Calculated properties

## single Pb atom on suspended single-layer 1T-TiS<sub>2</sub> with one V_S in the top face, at the top of the penetration barrier
r2SCAN+rVV10 results
height above the mid-plane of the sheet: -1.59 angstrom
Q<sub>B</sub>(Pb): 1.00 e
Hirshfeld spin population of Pb, N↑ − N↓: 0.06 Bohr magnetons
net spin moment: 4 Bohr magnetons
shortest Pb–S distance d<sub>min</sub>: 2.58 angstrom
structural deformation energy of the sheet: 4.40 eV